Calculated properties

- Zn2GaAl3O8 (Cm), +3% uniaxial strain along [010]: PBEsol strain energy E<sub>s</sub> 4.244 meV per atom, uniaxial stress (tension positive) 4.600 GPa
- Li2MgMnPd4 (R-3m), -1.2% biaxial strain in the (0001) plane: PET-OMat-S (machine-learned potential) strain energy E<sub>s</sub> 2.452 meV per atom, average in-plane stress (tensile positive) -2.277 GPa
- Ni2Ag3Cu2Ga (Pmmm), -2% biaxial strain in the (001) plane: PET-OMat-S (machine-learned potential) strain energy E<sub>s</sub> 3.367 meV per atom, average in-plane stress (tensile positive) -2.086 GPa
- FeZn13 (C2/m), +1.5% biaxial strain in the (001) plane, other dimensions held: PBEsol (remark: doubtful) strain energy E<sub>s</sub> 4.188 meV per atom
- ZrTi<sub>2</sub>VC<sub>4</sub> (Pmmm, No. 47), (001)-plane biaxial strain: -1.2%: PET-MAD-S 1.6 (machine-learned potential) strain energy E<sub>s</sub> 5.191 meV per atom, average in-plane stress (tensile positive) -6.635 GPa
- TiHf3C3N (R3m), -0.5% biaxial strain in the (0001) plane: MACE-MPA-0 (machine-learned potential) strain energy E<sub>s</sub> 1.136 meV per atom, average in-plane stress (tensile positive) -3.083 GPa
- alpha-Si<sub>3</sub>N<sub>4</sub>, ε_[0001] = -1.2%, uniaxial: GFN1-xTB (tight binding) strain energy E<sub>s</sub> 1.379 meV per atom, uniaxial stress (tension positive) -3.305 GPa
- PbTiS3 (R3m), +3% uniaxial strain along [11-20]: rev-vdW-DF2 strain energy E<sub>s</sub> 4.564 meV per atom, uniaxial stress (tension positive) 2.231 GPa
- In4GaAlSb6 (Cm), +3% uniaxial strain along [100], other dimensions held: PET-OMat-S+D3(BJ) (machine-learned potential) strain energy E<sub>s</sub> 5.651 meV per atom, uniaxial stress (tension positive) 1.799 GPa
- PtS (P4<sub>2</sub>/mmc, No. 131), (100)-plane biaxial strain: +3%: GFN1-xTB (tight binding) strain energy E<sub>s</sub> 12.83 meV per atom, average in-plane stress (tensile positive) 3.551 GPa
- zinc-blende InN, (001)-plane biaxial strain: -3%: LDA strain energy E<sub>s</sub> 13.16 meV per atom, average in-plane stress (tensile positive) -4.651 GPa
- ordered Sn<sub>0.625</sub>Si<sub>0.375</sub> (P3m1, No. 156), (0001)-plane biaxial strain: +0.75%: MACE-MPA-0 (machine-learned potential) strain energy E<sub>s</sub> 0.889 meV per atom, average in-plane stress (tensile positive) 0.644 GPa
- PrTiO3 (R-3c), -2% biaxial strain in the (0001) plane: PET-OMat-S (machine-learned potential) strain energy E<sub>s</sub> 9.229 meV per atom, average in-plane stress (tensile positive) -5.775 GPa
- Si<sub>2</sub>GeO<sub>6</sub> (C222, No. 21), +1.6% (001) biaxial strain, out-of-plane dimension fixed: rigid-ion Morse (force field) strain energy E<sub>s</sub> 6.251 meV per atom, average in-plane stress (tensile positive) 4.099 GPa
- W4Se7S (Cm), +2.25% shear strain between [001] and [010]: PET-OMat-S+D3(BJ) (machine-learned potential) strain energy E<sub>s</sub> 2.356 meV per atom, shear stress τ 1.711 GPa
- PtPdNi<sub>2</sub>Si<sub>4</sub> (Pm, No. 6), +2% (100) biaxial strain, out-of-plane dimension fixed: CHGNet 0.3.0 (machine-learned potential) strain energy E<sub>s</sub> 7.261 meV per atom, average in-plane stress (tensile positive) 4.233 GPa